DFT results

Compound & System & Method & Remark & Calculated band-gap energy [eV] \\
\hline
(111)-oriented rock-salt MgO/CaO superlattice & fully relaxed R$\bar{3}$m cell, repeat of 2 + 2 cation layers & HSE06 on r2SCAN+rVV10 geometries & not checked against measurements & 5.68 \\